chlorinated (-111) surface of monoclinic HfO2 with terminal and bridging Cl coverages of 2.3 and 6.9 nm⁻², respectively, tricarbonyl(trimethylenemethane)ruthenium adsorbed, 1.31 nm² surface unit cell, gas-phase pressure of 10 Pa by transition-state theory on rev-vdW-DF2//r2SCAN+rVV10 (remark: not checked against measurements; includes the strain of a crowded layer) => lg θ_eq for molecular adsorption at 250 °C, with no reactions considered -9.6